formula, case, functional, remark, out-of-plane electric field E_film (negative if opposed to the polarization P) [MV/cm]
short-circuited W(110)/Pca2_1-Hf₀.₅Zr₀.₅O₂(001)/W(110) heterostructure, "8 cation planes thick, ordered alloy, bcc W strained to fit the film, abrupt single-domain model, polarization counted from cubic fluorite, with 1/2 O removed and 1/2 N added for each outermost cation at its top interface, polarized away from the top interface", RPBE on r2SCAN+rVV10 geometries, not checked against measurements, 2.4
a shorted capacitor of polar (Pca21) Hf0.5Zr0.5O2 (001) between Ti-ended TiN(111) electrodes, "8 cation planes thick, ordered alloy, rock-salt TiN strained to fit the film, abrupt single-domain model, polarization counted from cubic fluorite, with Ta in place of all the outermost cations and 1/2 O added for each outermost cation at its top interface, polarized away from the top interface", TASK on r2SCAN+rVV10 geometries, not checked against measurements; the film became distorted at an interface, -6.1
"capacitor stack at 0 V (film: wurtzite AlN (0001), both electrodes: Ru (0001))", "8 cation planes thick, hcp Ru strained to fit the film, abrupt single-domain model, with 1/3 N added for each outermost cation at its top interface, polarized toward the top interface", TASK on r2SCAN+rVV10 geometries, not checked against measurements, -1.0
a shorted capacitor of polar (Pca21) Hf0.5Zr0.5O2 (111) between Ru(0001) electrodes, "6 cation planes thick, ordered alloy, hcp Ru strained to fit the film, abrupt single-domain model, polarization counted from cubic fluorite, with Mo in place of all the outermost cations and 1 O added for each outermost cation at its top interface, polarized toward the top interface", PBEsol on r2SCAN+rVV10 geometries, "not checked against measurements; rough, as the potential in the film isn't linear; the film became distorted at an interface", 1.9
a shorted capacitor of wurtzite Al0.67Sc0.33N (0001) between Mo(110) electrodes, "8 cation planes thick, ordered alloy with zigzag chains of the rarer cation, at +2% biaxial strain, bcc Mo strained to fit the film, abrupt single-domain model", TASK on r2SCAN+rVV10 geometries, not checked against measurements; the electrode is strained by up to 5.7%, 1.6
a shorted capacitor of polar (Pca21) Hf0.5Zr0.5O2 (001) between Mo(110) electrodes, "8 cation planes thick, ordered alloy, at +2% biaxial strain, bcc Mo strained to fit the film, abrupt single-domain model, polarization counted from cubic fluorite", PBEsol on r2SCAN+rVV10 geometries, not checked against measurements, 0.9
wurtzite-phase Al₀.₆₇Sc₀.₃₃N (0001) layer between two grounded Ti-terminated TiN (111) contacts, "8 cation planes thick, ordered alloy with zigzag chains of the rarer cation, rock-salt TiN strained to fit the film, single domain, with 1/3 O added for each outermost cation at its top interface, polarized away from the top interface", TASK on r2SCAN+rVV10 geometries, "not checked against measurements; the electrode is strained by up to 5.6%; an interface reacted; sensitive to spin; carriers spilled into the film in r2SCAN+rVV10, so barriers and fields reflect a pinned band edge, not the interface", 12.6